Computed values

PET-OMAD-S (machine-learned potential) run on NiAuSn8 (#21), +1.5% uniaxial strain parallel to [001] finished: elastic strain energy = 1.263 meV per atom, σ (uniaxial, tension positive) = 1.120 GPa
r²SCAN run on BaSrPb2O6 (Imm2) (remark: doubtful: it includes the strain energy of another functional's geometry) finished: formation energy from the elements = -1.95 eV atom⁻¹